Simulation summary

Sr4Sb2N, (100) slab, thickness ≈ 10 Å, indices referred to the ordered cell / DFT (PBEsol) / work function 3.54 eV
In2Te5 [P1, no. 1], Mn_In center (site 2 of 2), site fraction 1/8 / rVV10 (remark: doubtful) / calculated widest gap near the Fermi level 0.274 eV
SrHN [Pnma], (010) surface, 3.9 Å film / DFT-LDA / ionization energy 2.96 eV
LiBaInCl6 [P312] / r2SCAN meta-GGA / calculated widest gap near the Fermi level 4.345 eV / calculated gap between filled and empty levels 4.345 eV